{"formula": "zircon-type yttrium arsenate", "xc": "r²SCAN shifted to the HSE06 gap", "photon energy at which the direct absorption coefficient reaches 1 μm⁻¹ [eV]": 6.49, "calculated optical absorption onset relative to E_g [eV]": 0.38, "photon energy at which the direct absorption coefficient reaches 10 μm⁻¹ [eV]": 7.28, "589 nm absorption coefficient due to k-conserving transitions [per μm]": 0.00, "maximum theoretical PV efficiency for a 0.5-micrometer-thick absorber (direct absorption only) [%]": 0.0}
{"formula": "VKCl4", "sg": "I41/amd", "xc": "r²SCAN+U+rVV10 shifted to the HSE06 gap", "photon energy at which the direct absorption coefficient reaches 1 μm⁻¹ [eV]": 3.48, "calculated optical absorption onset relative to E_g [eV]": 0.05, "photon energy at which the direct absorption coefficient reaches 10 μm⁻¹ [eV]": 3.81, "589 nm absorption coefficient due to k-conserving transitions [per μm]": 0.00, "maximum theoretical PV efficiency for a 0.5-micrometer-thick absorber (direct absorption only) [%]": 1.3}
{"formula": "LaHAt2", "sg": "P63/mmc", "xc": "r²SCAN shifted to the HSE06 gap with spin–orbit coupling", "photon energy at which the direct absorption coefficient reaches 1 μm⁻¹ [eV]": 2.99, "calculated optical absorption onset relative to E_g [eV]": 0.13, "photon energy at which the direct absorption coefficient reaches 10 μm⁻¹ [eV]": 3.31, "589 nm absorption coefficient due to k-conserving transitions [per μm]": 0.00, "maximum theoretical PV efficiency for a 0.5-micrometer-thick absorber (direct absorption only) [%]": 4.8}
{"formula": "dicalcium aluminate", "sg": "Fmmm", "xc": "r²SCAN shifted to the HSE06 gap", "photon energy at which the direct absorption coefficient reaches 1 μm⁻¹ [eV]": 5.92, "calculated optical absorption onset relative to E_g [eV]": 0.77, "photon energy at which the direct absorption coefficient reaches 10 μm⁻¹ [eV]": 6.99, "589 nm absorption coefficient due to k-conserving transitions [per μm]": 0.00, "maximum theoretical PV efficiency for a 0.5-micrometer-thick absorber (direct absorption only) [%]": 0.0}
{"formula": "strontium iodate", "sg": "P-1", "xc": "r²SCAN shifted to the HSE06 gap", "photon energy at which the direct absorption coefficient reaches 1 μm⁻¹ [eV]": 5.14, "calculated optical absorption onset relative to E_g [eV]": 0.14, "photon energy at which the direct absorption coefficient reaches 10 μm⁻¹ [eV]": 5.31, "589 nm absorption coefficient due to k-conserving transitions [per μm]": 0.00, "maximum theoretical PV efficiency for a 0.5-micrometer-thick absorber (direct absorption only) [%]": 0.0}
{"formula": "UAc2NaS6", "sg": "R3", "xc": "r²SCAN+rVV10 shifted to the HSE06 gap", "photon energy at which the direct absorption coefficient reaches 1 μm⁻¹ [eV]": 3.66, "calculated optical absorption onset relative to E_g [eV]": 0.71, "photon energy at which the direct absorption coefficient reaches 10 μm⁻¹ [eV]": 3.81, "589 nm absorption coefficient due to k-conserving transitions [per μm]": 0.00, "maximum theoretical PV efficiency for a 0.5-micrometer-thick absorber (direct absorption only) [%]": 1.2}
{"formula": "Cr2HgO7", "sg": "P32", "xc": "r²SCAN+rVV10 shifted to the HSE06 gap", "photon energy at which the direct absorption coefficient reaches 1 μm⁻¹ [eV]": 3.44, "calculated optical absorption onset relative to E_g [eV]": 0.24, "photon energy at which the direct absorption coefficient reaches 10 μm⁻¹ [eV]": 3.56, "589 nm absorption coefficient due to k-conserving transitions [per μm]": 0.00, "maximum theoretical PV efficiency for a 0.5-micrometer-thick absorber (direct absorption only) [%]": 1.4}
{"formula": "TaP2NCl12", "sg": "C2/c", "xc": "r²SCAN+rVV10 shifted to the HSE06 gap", "photon energy at which the direct absorption coefficient reaches 1 μm⁻¹ [eV]": 4.33, "calculated optical absorption onset relative to E_g [eV]": 0.16, "photon energy at which the direct absorption coefficient reaches 10 μm⁻¹ [eV]": 4.63, "589 nm absorption coefficient due to k-conserving transitions [per μm]": 0.00, "maximum theoretical PV efficiency for a 0.5-micrometer-thick absorber (direct absorption only) [%]": 0.0}
{"formula": "LiP4N7", "sg": "C2/c", "xc": "r²SCAN shifted to the HSE06 gap", "photon energy at which the direct absorption coefficient reaches 1 μm⁻¹ [eV]": 5.80, "calculated optical absorption onset relative to E_g [eV]": 0.59, "photon energy at which the direct absorption coefficient reaches 10 μm⁻¹ [eV]": 6.40, "589 nm absorption coefficient due to k-conserving transitions [per μm]": 0.00, "maximum theoretical PV efficiency for a 0.5-micrometer-thick absorber (direct absorption only) [%]": 0.0}
{"formula": "ReMg3H7", "sg": "P63/mmc", "xc": "r²SCAN shifted to the HSE06 gap", "photon energy at which the direct absorption coefficient reaches 1 μm⁻¹ [eV]": 3.79, "calculated optical absorption onset relative to E_g [eV]": 0.13, "photon energy at which the direct absorption coefficient reaches 10 μm⁻¹ [eV]": 3.96, "589 nm absorption coefficient due to k-conserving transitions [per μm]": 0.00, "maximum theoretical PV efficiency for a 0.5-micrometer-thick absorber (direct absorption only) [%]": 0.3}
{"formula": "margarite (CaAl4Si2O12H2)", "xc": "r²SCAN shifted to the HSE06 gap", "photon energy at which the direct absorption coefficient reaches 1 μm⁻¹ [eV]": 6.80, "calculated optical absorption onset relative to E_g [eV]": 0.20, "photon energy at which the direct absorption coefficient reaches 10 μm⁻¹ [eV]": 8.28, "589 nm absorption coefficient due to k-conserving transitions [per μm]": 0.00, "maximum theoretical PV efficiency for a 0.5-micrometer-thick absorber (direct absorption only) [%]": 0.0}
{"formula": "BeK2S2", "sg": "Ibam", "xc": "r²SCAN shifted to the HSE06 gap", "photon energy at which the direct absorption coefficient reaches 1 μm⁻¹ [eV]": 4.65, "calculated optical absorption onset relative to E_g [eV]": 0.34, "photon energy at which the direct absorption coefficient reaches 10 μm⁻¹ [eV]": 5.06, "589 nm absorption coefficient due to k-conserving transitions [per μm]": 0.00, "maximum theoretical PV efficiency for a 0.5-micrometer-thick absorber (direct absorption only) [%]": 0.0}
{"formula": "TlC6OF5", "sg": "P-1", "xc": "r²SCAN+rVV10 shifted to the HSE06 gap", "photon energy at which the direct absorption coefficient reaches 1 μm⁻¹ [eV]": 4.29, "calculated optical absorption onset relative to E_g [eV]": 0.68, "photon energy at which the direct absorption coefficient reaches 10 μm⁻¹ [eV]": 4.84, "589 nm absorption coefficient due to k-conserving transitions [per μm]": 0.00, "maximum theoretical PV efficiency for a 0.5-micrometer-thick absorber (direct absorption only) [%]": 0.0}
{"formula": "GaCmO3", "sg": "Pnma", "xc": "r²SCAN shifted to the HSE06 gap", "photon energy at which the direct absorption coefficient reaches 1 μm⁻¹ [eV]": 5.34, "calculated optical absorption onset relative to E_g [eV]": 0.46, "photon energy at which the direct absorption coefficient reaches 10 μm⁻¹ [eV]": 5.72, "589 nm absorption coefficient due to k-conserving transitions [per μm]": 0.00, "maximum theoretical PV efficiency for a 0.5-micrometer-thick absorber (direct absorption only) [%]": 0.0}
{"formula": "BiSrBaSbO6", "sg": "R3", "xc": "r²SCAN shifted to the HSE06 gap", "photon energy at which the direct absorption coefficient reaches 1 μm⁻¹ [eV]": 3.99, "calculated optical absorption onset relative to E_g [eV]": 0.88, "photon energy at which the direct absorption coefficient reaches 10 μm⁻¹ [eV]": 4.02, "589 nm absorption coefficient due to k-conserving transitions [per μm]": 0.00, "maximum theoretical PV efficiency for a 0.5-micrometer-thick absorber (direct absorption only) [%]": 0.0}
{"formula": "C20H14Cl2", "sg": "P21/c", "xc": "r²SCAN+rVV10 shifted to the HSE06 gap", "photon energy at which the direct absorption coefficient reaches 1 μm⁻¹ [eV]": 3.22, "calculated optical absorption onset relative to E_g [eV]": 0.08, "photon energy at which the direct absorption coefficient reaches 10 μm⁻¹ [eV]": 3.39, "589 nm absorption coefficient due to k-conserving transitions [per μm]": 0.00, "maximum theoretical PV efficiency for a 0.5-micrometer-thick absorber (direct absorption only) [%]": 2.6}
{"formula": "C2H4F2O6Pb2S2", "sg": "C2/c", "xc": "r²SCAN+rVV10 shifted to the HSE06 gap", "photon energy at which the direct absorption coefficient reaches 1 μm⁻¹ [eV]": 5.85, "calculated optical absorption onset relative to E_g [eV]": 0.02, "photon energy at which the direct absorption coefficient reaches 10 μm⁻¹ [eV]": 5.90, "589 nm absorption coefficient due to k-conserving transitions [per μm]": 0.00, "maximum theoretical PV efficiency for a 0.5-micrometer-thick absorber (direct absorption only) [%]": 0.0}
{"formula": "KIn2F7", "sg": "Immm", "xc": "r²SCAN shifted to the HSE06 gap", "photon energy at which the direct absorption coefficient reaches 1 μm⁻¹ [eV]": 6.68, "calculated optical absorption onset relative to E_g [eV]": 0.49, "photon energy at which the direct absorption coefficient reaches 10 μm⁻¹ [eV]": 7.53, "589 nm absorption coefficient due to k-conserving transitions [per μm]": 0.00, "maximum theoretical PV efficiency for a 0.5-micrometer-thick absorber (direct absorption only) [%]": 0.0}
{"formula": "K2RbGeF8", "sg": "P2/m", "xc": "r²SCAN shifted to the HSE06 gap", "photon energy at which the direct absorption coefficient reaches 1 μm⁻¹ [eV]": 4.56, "calculated optical absorption onset relative to E_g [eV]": 0.01, "photon energy at which the direct absorption coefficient reaches 10 μm⁻¹ [eV]": 4.75, "589 nm absorption coefficient due to k-conserving transitions [per μm]": 0.00, "maximum theoretical PV efficiency for a 0.5-micrometer-thick absorber (direct absorption only) [%]": 0.0}
{"formula": "C16H12N6Pd", "sg": "P21/c", "xc": "r²SCAN+rVV10 shifted to the HSE06 gap", "photon energy at which the direct absorption coefficient reaches 1 μm⁻¹ [eV]": 3.36, "calculated optical absorption onset relative to E_g [eV]": 0.05, "photon energy at which the direct absorption coefficient reaches 10 μm⁻¹ [eV]": 3.73, "589 nm absorption coefficient due to k-conserving transitions [per μm]": 0.00, "maximum theoretical PV efficiency for a 0.5-micrometer-thick absorber (direct absorption only) [%]": 1.9}
{"formula": "Li3LuB2O6", "sg": "P21/c", "xc": "r²SCAN shifted to the HSE06 gap", "photon energy at which the direct absorption coefficient reaches 1 μm⁻¹ [eV]": 7.27, "calculated optical absorption onset relative to E_g [eV]": 0.68, "photon energy at which the direct absorption coefficient reaches 10 μm⁻¹ [eV]": 7.96, "589 nm absorption coefficient due to k-conserving transitions [per μm]": 0.00, "maximum theoretical PV efficiency for a 0.5-micrometer-thick absorber (direct absorption only) [%]": 0.0}
{"formula": "C8H8N2O2", "sg": "P-1", "xc": "r²SCAN+rVV10 shifted to the HSE06 gap", "photon energy at which the direct absorption coefficient reaches 1 μm⁻¹ [eV]": 3.96, "calculated optical absorption onset relative to E_g [eV]": 0.02, "photon energy at which the direct absorption coefficient reaches 10 μm⁻¹ [eV]": 4.16, "589 nm absorption coefficient due to k-conserving transitions [per μm]": 0.00, "maximum theoretical PV efficiency for a 0.5-micrometer-thick absorber (direct absorption only) [%]": 0.0}
{"formula": "Li2KSbI6", "sg": "R-3", "xc": "r²SCAN+rVV10 shifted to the HSE06 gap", "photon energy at which the direct absorption coefficient reaches 1 μm⁻¹ [eV]": 3.37, "calculated optical absorption onset relative to E_g [eV]": 0.07, "photon energy at which the direct absorption coefficient reaches 10 μm⁻¹ [eV]": 3.37, "589 nm absorption coefficient due to k-conserving transitions [per μm]": 0.00, "maximum theoretical PV efficiency for a 0.5-micrometer-thick absorber (direct absorption only) [%]": 1.9}
{"formula": "C4H12N6", "sg": "P21/c", "xc": "r²SCAN+rVV10 shifted to the HSE06 gap", "photon energy at which the direct absorption coefficient reaches 1 μm⁻¹ [eV]": 6.30, "calculated optical absorption onset relative to E_g [eV]": 0.36, "photon energy at which the direct absorption coefficient reaches 10 μm⁻¹ [eV]": 6.36, "589 nm absorption coefficient due to k-conserving transitions [per μm]": 0.00, "maximum theoretical PV efficiency for a 0.5-micrometer-thick absorber (direct absorption only) [%]": 0.0}